First-principles data

With r2SCAN, we obtain for YCu9Si2 in I4_1/amd an E_form of -0.2 eV atom⁻¹.

Calculations on Sr2MnGaSe5 in Cmc2_1 with r2SCAN+rVV10 yield an E_form of -1.4 eV atom⁻¹.

Calculations on C5H13N3O4S in P-1 with r2SCAN+rVV10 yield an E_form of -0.5 eV atom⁻¹.

Calculations on Er2ReB6 in Pbam with r2SCAN yield an E_form of -0.7 eV atom⁻¹.